Calculated properties

Calculations on K3Sr5Ge4Ta4O24 (R-3m) with r²SCAN yield a bulk modulus B of 174 GPa.
With r²SCAN+rVV10, we obtain for Al<sub>7</sub>Cs<sub>2</sub>Ge<sub>3</sub>Ir<sub>4</sub>Ru<sub>8</sub>Si<sub>2</sub> (No. 99) a bulk modulus B of 77 GPa.
With r²SCAN+rVV10, we obtain for Al<sub>4</sub>Se<sub>11</sub>Si<sub>2</sub>Te<sub>3</sub>Tl<sub>8</sub> (No. 1) a bulk modulus B of 21 GPa.
Calculations on BSe (R-3m) with r²SCAN+D4 yield a bulk modulus B of 49 GPa.
With r²SCAN, we obtain for orthorhombic perovskite lanthanum yttrium oxide a bulk modulus B of 144 GPa.
Calculations on NaNbN2 (R32) with r²SCAN yield a bulk modulus B of 65 GPa.
With r²SCAN, we obtain for Hf5TiN5 (C2/m) a bulk modulus B of 247 GPa.
Calculations on CuIn<sub>3</sub>O<sub>16</sub>V<sub>4</sub> (No. 10) with r²SCAN+U yield a bulk modulus B of 89 GPa.